DFT results

| Formula | System | Functional | Remark | Result |
|---|---|---|---|---|
| fluorine-doped silicate glass (SiOF) with 7 at% F (Si₃₆F₈O₆₈ supercell) | reaction Si-F + H2O → Si-OH + HF of one molecule with one Si-F bond, one 1.58 Å bond chosen for a low-energy final state, first coordination shell 1 F + 3 O around the attacked Si and 1 Si around the leaving F | r2SCAN on r2SCAN+rVV10 geometries | barely checked against measurements; the glass is a bond-switching model; probably about 0.2 eV too low, to judge by coupled cluster on molecules | transition-state energy (relative to the free gas and the empty glass) 1.15 eV; activation barrier (from the molecule's lowest state beside the bond) 1.54 eV |
| methylated a-SiO₂ representing SiOCH, with surface densities of 2.8 nm⁻² for Si-CH₃ and 1.4 nm⁻² for OH | reaction O-[C4H12NSi]* + HfCl4 → O-HfCl3* + [C4H12NSi]Cl at a full inhibitor layer of bis(dimethylamino)dimethylsilane (bound by SiMe2(NMe2)2 + H* → SiC4H12N* + C2H7N; 0.7 per nm²), 1.45 nm² supercell | HSE06-D3(BJ)//r2SCAN+rVV10 | not checked against measurements; one patch of a glass that a learned potential made; the slab may have a lower form | transition-state energy (relative to the separated reactants) 1.33 eV; activation barrier (from the adsorbed state) 2.01 eV; reaction energy (from the separated reactants to the adsorbed products) -0.80 eV; reaction energy (from the separated reactants to the separated products) 0.07 eV |